First-principles data

aluminum substituted for indium near the interface of amorphous Al2O3 with the (001) face of bixbyite In2O3, 6.6 Å inside the bixbyite In2O3 layer, measured from interface 1; DFT-HSE06 (remark: one site in one model; shallow levels aren't counted); energetically favoured defect charge with the Fermi level at the VB edge of bixbyite-type In2O3: 2 e; ground-state defect charge q for εF at the conduction-band minimum of In2O3 (bixbyite): 0.00 e